{"formula": "isolated neutral Li–Si diatomic system", "case": "lowest electronic state found, relative to the separate atoms", "xc": "scalar-relativistic r2SCAN", "remark": "not checked against measurements", "interaction energy at a separation of 2 Å [eV]": -1.523}
{"formula": "an isolated pair of neutral Rb and Bi atoms", "case": "lowest electronic state found, relative to the separate atoms", "xc": "scalar-relativistic LDA", "remark": "not checked against measurements", "interaction energy at a separation of 0.8 Å [eV]": 714.4, "interaction energy at a separation of 0.9 Å [eV]": 444.4, "interaction energy at a separation of 1 Å [eV]": 284.7}
{"formula": "isolated neutral Al–Zn diatomic system", "case": "lowest electronic state found, relative to the separate atoms", "xc": "scalar-relativistic ωB97M-V", "remark": "not checked against measurements", "interaction energy at a separation of 1.8 Å [eV]": 2.874, "interaction energy at a separation of 2 Å [eV]": 1.098, "interaction energy at a separation of 2.2 Å [eV]": 0.249, "interaction energy at a separation of 2.4 Å [eV]": -0.118}
{"formula": "an isolated pair of neutral O and Au atoms", "case": "lowest electronic state found, relative to the separate atoms", "xc": "scalar-relativistic Hartree-Fock", "remark": "not checked against measurements", "interaction energy at a separation of 1.1 Å [eV]": 38.75, "interaction energy at a separation of 1.2 Å [eV]": 23.13, "interaction energy at a separation of 1.3 Å [eV]": 13.55, "interaction energy at a separation of 1.4 Å [eV]": 7.775, "interaction energy at a separation of 1.5 Å [eV]": 4.317, "interaction energy at a separation of 1.6 Å [eV]": 2.247}
{"formula": "an isolated pair of neutral Na and As atoms", "case": "lowest electronic state found, relative to the separate atoms", "xc": "scalar-relativistic LDA", "remark": "not checked against measurements", "interaction energy at a separation of 0.5 Å [eV]": 728.6, "interaction energy at a separation of 0.6 Å [eV]": 427.9, "interaction energy at a separation of 0.7 Å [eV]": 254.7, "interaction energy at a separation of 0.8 Å [eV]": 150.7, "interaction energy at a separation of 0.9 Å [eV]": 90.88, "interaction energy at a separation of 1 Å [eV]": 56.61}
{"formula": "isolated neutral Ti–V diatomic system", "case": "lowest electronic state found, relative to the separate atoms", "xc": "scalar-relativistic MP2", "remark": "not checked against measurements; less sure, as one determinant describes the pair poorly; far from CCSD(T), as second order isn't enough", "interaction energy at a separation of 1.5 Å [eV]": -3.647, "interaction energy at a separation of 1.6 Å [eV]": -3.472, "interaction energy at a separation of 1.8 Å [eV]": -4.252}
{"formula": "isolated neutral Rh–Ba diatomic system", "case": "lowest electronic state found, relative to the separate atoms", "xc": "scalar-relativistic Hartree-Fock", "remark": "not checked against measurements", "interaction energy at a separation of 0.8 Å [eV]": 693.4, "interaction energy at a separation of 0.9 Å [eV]": 441.8, "interaction energy at a separation of 1 Å [eV]": 277.6, "interaction energy at a separation of 1.1 Å [eV]": 173.3, "interaction energy at a separation of 1.2 Å [eV]": 108.2, "interaction energy at a separation of 1.3 Å [eV]": 67.72}
{"formula": "isolated neutral As–Re diatomic system", "case": "lowest electronic state found, relative to the separate atoms", "xc": "scalar-relativistic Hartree-Fock", "remark": "not checked against measurements; lacks spin-orbit coupling, which matters here", "interaction energy at a separation of 1.6 Å [eV]": 14.40, "interaction energy at a separation of 1.8 Å [eV]": 5.581, "interaction energy at a separation of 2 Å [eV]": 1.832, "interaction energy at a separation of 2.2 Å [eV]": 0.413}
{"formula": "isolated neutral V–Sb diatomic system", "case": "lowest electronic state found, relative to the separate atoms", "xc": "scalar-relativistic ωB97M-V", "remark": "not checked against measurements", "interaction energy at a separation of 1.2 Å [eV]": 73.74, "interaction energy at a separation of 1.3 Å [eV]": 48.37, "interaction energy at a separation of 1.4 Å [eV]": 31.78, "interaction energy at a separation of 1.5 Å [eV]": 20.67, "interaction energy at a separation of 1.6 Å [eV]": 13.25, "interaction energy at a separation of 1.8 Å [eV]": 4.717}
{"formula": "isolated neutral Se–Ag diatomic system", "case": "lowest electronic state found, relative to the separate atoms", "xc": "scalar-relativistic Hartree-Fock", "remark": "not checked against measurements", "interaction energy at a separation of 2.2 Å [eV]": -0.445}
{"formula": "isolated neutral Ni–Se diatomic system", "case": "lowest electronic state found, relative to the separate atoms", "xc": "scalar-relativistic PBE0", "remark": "not checked against measurements", "interaction energy at a separation of 0.6 Å [eV]": 835.0, "interaction energy at a separation of 0.7 Å [eV]": 482.5, "interaction energy at a separation of 0.8 Å [eV]": 284.4, "interaction energy at a separation of 0.9 Å [eV]": 164.9, "interaction energy at a separation of 1 Å [eV]": 97.10, "interaction energy at a separation of 1.1 Å [eV]": 58.35}
{"formula": "an isolated pair of neutral Na and Fe atoms", "case": "lowest electronic state found, relative to the separate atoms", "xc": "scalar-relativistic r2SCAN", "remark": "not checked against measurements", "interaction energy at a separation of 0.45 Å [eV]": 786.2, "interaction energy at a separation of 0.5 Å [eV]": 569.6, "interaction energy at a separation of 0.6 Å [eV]": 322.9, "interaction energy at a separation of 0.7 Å [eV]": 198.8, "interaction energy at a separation of 0.8 Å [eV]": 127.5, "interaction energy at a separation of 0.9 Å [eV]": 81.55}
{"formula": "isolated neutral F–Xe diatomic system", "case": "lowest electronic state found, relative to the separate atoms", "xc": "scalar-relativistic r2SCAN", "remark": "not checked against measurements", "interaction energy at a separation of 1.8 Å [eV]": 1.009, "interaction energy at a separation of 2 Å [eV]": -0.113, "interaction energy at a separation of 2.2 Å [eV]": -0.479}
{"formula": "isolated neutral Ti–Bi diatomic system", "case": "lowest electronic state found, relative to the separate atoms", "xc": "scalar-relativistic LDA", "remark": "not checked against measurements", "interaction energy at a separation of 0.3 Å [eV]": 10199.6, "interaction energy at a separation of 0.35 Å [eV]": 6822.4, "interaction energy at a separation of 0.4 Å [eV]": 4674.6, "interaction energy at a separation of 0.45 Å [eV]": 3311.3, "interaction energy at a separation of 0.5 Å [eV]": 2416.1, "interaction energy at a separation of 0.6 Å [eV]": 1347.3}
{"formula": "isolated neutral Hf–Pb diatomic system", "case": "lowest electronic state found, relative to the separate atoms", "xc": "scalar-relativistic CCSD(T)", "remark": "not checked against measurements", "interaction energy at a separation of 1 Å [eV]": 337.1, "interaction energy at a separation of 1.1 Å [eV]": 216.7}
{"formula": "an isolated pair of neutral Sn and I atoms", "case": "lowest electronic state found, relative to the separate atoms", "xc": "scalar-relativistic PBE0", "remark": "not checked against measurements", "interaction energy at a separation of 1.4 Å [eV]": 58.91, "interaction energy at a separation of 1.5 Å [eV]": 39.88, "interaction energy at a separation of 1.6 Å [eV]": 26.72, "interaction energy at a separation of 1.8 Å [eV]": 10.93, "interaction energy at a separation of 2 Å [eV]": 3.061, "interaction energy at a separation of 2.2 Å [eV]": -0.735}
{"formula": "isolated neutral Ga–Sn diatomic system", "case": "lowest electronic state found, relative to the separate atoms", "xc": "scalar-relativistic CCSD(T)", "remark": "not checked against measurements", "interaction energy at a separation of 1.4 Å [eV]": 27.75, "interaction energy at a separation of 1.5 Å [eV]": 17.84, "interaction energy at a separation of 1.6 Å [eV]": 11.31, "interaction energy at a separation of 1.8 Å [eV]": 3.964, "interaction energy at a separation of 2 Å [eV]": 0.681, "interaction energy at a separation of 2.2 Å [eV]": -1.031}
{"formula": "isolated neutral Ar–Cr diatomic system", "case": "lowest electronic state found, relative to the separate atoms", "xc": "scalar-relativistic CCSD(T)", "remark": "not checked against measurements", "interaction energy at a separation of 0.2 Å [eV]": 8297.8, "interaction energy at a separation of 0.25 Å [eV]": 5260.7, "interaction energy at a separation of 0.3 Å [eV]": 3449.8, "interaction energy at a separation of 0.35 Å [eV]": 2352.5, "interaction energy at a separation of 0.4 Å [eV]": 1648.3, "interaction energy at a separation of 0.45 Å [eV]": 1186.2}
{"formula": "isolated neutral Na–Zn diatomic system", "case": "lowest electronic state found, relative to the separate atoms", "xc": "scalar-relativistic MP2", "remark": "not checked against measurements", "interaction energy at a separation of 0.15 Å [eV]": 11042.6, "interaction energy at a separation of 0.2 Å [eV]": 6325.4, "interaction energy at a separation of 0.25 Å [eV]": 4044.1, "interaction energy at a separation of 0.3 Å [eV]": 2657.7, "interaction energy at a separation of 0.35 Å [eV]": 1790.9, "interaction energy at a separation of 0.4 Å [eV]": 1247.3}
{"formula": "isolated neutral B–V diatomic system", "case": "lowest electronic state found, relative to the separate atoms", "xc": "scalar-relativistic ωB97M-V", "remark": "not checked against measurements", "interaction energy at a separation of 0.8 Å [eV]": 53.69, "interaction energy at a separation of 0.9 Å [eV]": 30.52, "interaction energy at a separation of 1 Å [eV]": 17.18, "interaction energy at a separation of 1.1 Å [eV]": 9.524, "interaction energy at a separation of 1.2 Å [eV]": 5.029, "interaction energy at a separation of 1.3 Å [eV]": 2.281}
{"formula": "isolated neutral Y–Sb diatomic system", "case": "lowest electronic state found, relative to the separate atoms", "xc": "scalar-relativistic Hartree-Fock", "remark": "not checked against measurements", "interaction energy at a separation of 0.3 Å [eV]": 11606.3, "interaction energy at a separation of 0.35 Å [eV]": 7978.3, "interaction energy at a separation of 0.4 Å [eV]": 5496.9, "interaction energy at a separation of 0.45 Å [eV]": 3914.1, "interaction energy at a separation of 0.5 Å [eV]": 2887.8, "interaction energy at a separation of 0.6 Å [eV]": 1680.4}
{"formula": "an isolated pair of neutral K and Ag atoms", "case": "lowest electronic state found, relative to the separate atoms", "xc": "scalar-relativistic CCSD(T)", "remark": "not checked against measurements", "interaction energy at a separation of 0.3 Å [eV]": 6245.5, "interaction energy at a separation of 0.35 Å [eV]": 4239.7, "interaction energy at a separation of 0.4 Å [eV]": 2962.5, "interaction energy at a separation of 0.45 Å [eV]": 2141.8, "interaction energy at a separation of 0.5 Å [eV]": 1589.2, "interaction energy at a separation of 0.6 Å [eV]": 928.8}
{"formula": "neutral Ir atom interacting with a second neutral Ir atom in vacuum", "case": "lowest electronic state found, relative to the separate atoms", "xc": "scalar-relativistic PBE0", "remark": "not checked against measurements; lacks spin-orbit coupling, which matters here", "interaction energy at a separation of 1.8 Å [eV]": 0.948, "interaction energy at a separation of 2 Å [eV]": -2.619, "interaction energy at a separation of 2.2 Å [eV]": -3.351}
{"formula": "an isolated pair of neutral Fe and La atoms", "case": "lowest electronic state found, relative to the separate atoms", "xc": "scalar-relativistic Hartree-Fock", "remark": "not checked against measurements", "interaction energy at a separation of 1.3 Å [eV]": 37.50, "interaction energy at a separation of 1.4 Å [eV]": 25.48, "interaction energy at a separation of 1.5 Å [eV]": 17.81, "interaction energy at a separation of 1.6 Å [eV]": 12.72, "interaction energy at a separation of 1.8 Å [eV]": 7.320, "interaction energy at a separation of 2 Å [eV]": 4.507}
{"formula": "isolated neutral Si–Ca diatomic system", "case": "lowest electronic state found, relative to the separate atoms", "xc": "scalar-relativistic PBE0", "remark": "not checked against measurements", "interaction energy at a separation of 1.6 Å [eV]": 6.820, "interaction energy at a separation of 1.8 Å [eV]": 3.202, "interaction energy at a separation of 2 Å [eV]": 1.192, "interaction energy at a separation of 2.2 Å [eV]": -0.242, "interaction energy at a separation of 2.4 Å [eV]": -1.214}
{"formula": "isolated neutral He–Ar diatomic system", "case": "lowest electronic state found, relative to the separate atoms", "xc": "scalar-relativistic CCSD(T)", "remark": "the same calculation in r2SCAN missed its lab check on noble gases' repulsion below 80 eV", "interaction energy at a separation of 2 Å [eV]": 0.610, "interaction energy at a separation of 2.2 Å [eV]": 0.274, "interaction energy at a separation of 2.4 Å [eV]": 0.118, "interaction energy at a separation of 2.6 Å [eV]": 0.047, "interaction energy at a separation of 2.8 Å [eV]": 0.016}
{"formula": "isolated neutral Ne–Kr diatomic system", "case": "lowest electronic state found, relative to the separate atoms", "xc": "scalar-relativistic Hartree-Fock", "remark": "the same calculation in r2SCAN missed its lab check on noble gases' repulsion below 80 eV", "interaction energy at a separation of 0.45 Å [eV]": 1012.9, "interaction energy at a separation of 0.5 Å [eV]": 759.1, "interaction energy at a separation of 0.6 Å [eV]": 448.9, "interaction energy at a separation of 0.7 Å [eV]": 266.6, "interaction energy at a separation of 0.8 Å [eV]": 160.2, "interaction energy at a separation of 0.9 Å [eV]": 100.0}
{"formula": "an isolated pair of neutral F and Na atoms", "case": "lowest electronic state found, relative to the separate atoms", "xc": "scalar-relativistic r2SCAN", "remark": "not checked against measurements", "interaction energy at a separation of 0.1 Å [eV]": 7566.8, "interaction energy at a separation of 0.125 Å [eV]": 5308.3, "interaction energy at a separation of 0.15 Å [eV]": 3916.6, "interaction energy at a separation of 0.2 Å [eV]": 2367.6, "interaction energy at a separation of 0.25 Å [eV]": 1548.6, "interaction energy at a separation of 0.3 Å [eV]": 1045.8}
{"formula": "isolated neutral Mo–Lu diatomic system", "case": "lowest electronic state found, relative to the separate atoms", "xc": "scalar-relativistic LDA", "remark": "not checked against measurements", "interaction energy at a separation of 0.8 Å [eV]": 579.2, "interaction energy at a separation of 0.9 Å [eV]": 342.5, "interaction energy at a separation of 1 Å [eV]": 204.1, "interaction energy at a separation of 1.1 Å [eV]": 122.9, "interaction energy at a separation of 1.2 Å [eV]": 74.38, "interaction energy at a separation of 1.3 Å [eV]": 44.76}
{"formula": "an isolated pair of neutral Ne atoms", "case": "lowest electronic state found, relative to the separate atoms", "xc": "scalar-relativistic PBE0", "remark": "the same calculation in r2SCAN missed its lab check on noble gases' repulsion below 80 eV", "interaction energy at a separation of 2.4 Å [eV]": 0.046, "interaction energy at a separation of 2.6 Å [eV]": 0.012}
{"formula": "isolated neutral Co–Os diatomic system", "case": "lowest electronic state found, relative to the separate atoms", "xc": "scalar-relativistic LDA", "remark": "not checked against measurements", "interaction energy at a separation of 0.35 Å [eV]": 7328.2, "interaction energy at a separation of 0.4 Å [eV]": 4942.2, "interaction energy at a separation of 0.45 Å [eV]": 3447.3, "interaction energy at a separation of 0.5 Å [eV]": 2470.6, "interaction energy at a separation of 0.6 Å [eV]": 1321.0, "interaction energy at a separation of 0.7 Å [eV]": 713.0}
{"formula": "isolated neutral Kr–Pb diatomic system", "case": "lowest electronic state found, relative to the separate atoms", "xc": "scalar-relativistic LDA", "remark": "not checked against measurements; lacks spin-orbit coupling, which matters here", "interaction energy at a separation of 3 Å [eV]": -0.229, "interaction energy at a separation of 3.25 Å [eV]": -0.220}